Task: estimate the HSE result for the (010) surface of SrGaTaO5 (C2/c) (9.2 Å film).
Answer: surface energy 2.30 J/m²

Q: What does BLYP give for tantalum substituting for titanium in inverse spinel Co₂TiO₄ (Imma, No. 74) (1 in 4) (remark: not the ground state)?
A: The theoretical gap between filled and empty levels is 0.000 eV.

Task: estimate the PBEsol+D3(BJ) result for a (110)-oriented surface of AuSnSb₂ (I4̄2d, No. 122) (4.5 Å film).
Answer: density of states within about 0.2 eV of the Fermi level 0.668 states/eV per atom

Q: What does r2SCAN+D3(BJ) give for bismuth substituting for tellurium in Pt₃TeSSe₄ (P3m1, No. 156) (1 in 4)?
A: The lattice constant a is 3.764 Å, the lattice constant c is 15.40 Å, the mean distance from the doped site to its 3 nearest neighbours is 2.717 Å and the change in volume per atom is -0.751 %.

Q: What does HSE give for a (110)-oriented surface of HfMoSi₄ (P4/mmm, No. 123) (6.8 Å film)?
A: The density of states within about 0.2 eV of the Fermi level is 0.427 states/eV per atom.

Q: What does HISS+SOC give for a thin (010)-oriented layer of Al₂Cu (about 8 Å thick ({110} on the underlying cubic axes), with Ni for the outermost Cu)?
A: The work function is 4.01 eV.

Task: estimate the r²SCAN result for magnesium substituting for lithium in LiScTi₂O₆ (Pmc2₁, No. 26) (1 in 4).
Answer: net spin moment of the cell 1 μB and largest spin moment on one atom 0.138 μB

Task: estimate the HSE result for a neutral vacant francium site (site 2 of 2) in Fr₃TeSe (P3, No. 143) (30-atom cell) (remark: doubtful).
Answer: net spin moment of the cell 1 μB

Q: What does r²SCAN give for Ca₂Pd₂In (C2/c, No. 15)?
A: The elastic Debye temperature is 246.9 K.

Q: What does AM05 give for Mn substituting for Ta (site 2 of 3) in Ta5Rh (P4/mmm) (1 in 20)?
A: The density of states within about 0.4 eV of the Fermi level is 0.887 states/eV per atom, the spin polarisation near the Fermi level is 5.98 %, the net spin moment of the cell is 3.435 μB and the largest spin moment on one atom is 3.147 μB.

Q: What does SevenNet-0 (machine-learned potential) give for Ca₄Bi₃SbO₁₄ (C2/m, No. 12)?
A: The bulk modulus is 111 GPa.

Q: What does r²SCAN give for a neutral Zn vacancy in Mg3Cd3Zn2O8 (Amm2) (32-atom cell)?
A: The net spin moment of the cell is 1.9 μB and the largest spin moment on one atom is 0.205 μB.

Q: What does GGA-PBEsol give for copper substituting for rhodium in MnRhP (P31m, No. 157) (1 in 9)?
A: The density of states within about 0.4 eV of the Fermi level is 0.473 states/eV per atom, the spin polarisation near the Fermi level is -47.26 %, the net spin moment of the cell is 26.4 μB and the largest spin moment on one atom is 3.070 μB.

Q: What does HSE give for the (001) surface of Mo2IrNiGe2 (P-4m2) (6.3 Å film)?
A: The theoretical band gap is 0.00 eV.

Q: What does r2SCAN+D3(BJ) give for a two-dimensional crystal of ZnAs₂F₁₂ (P1̄, No. 2) (1 layer)?
A: The cleavage energy is 0.20 J/m².

Q: What does r²SCAN give for platinum substituting for vanadium in L12 VCo₃ (1 in 8)?
A: The density of states within about 0.4 eV of the Fermi level is 1.043 states/eV per atom.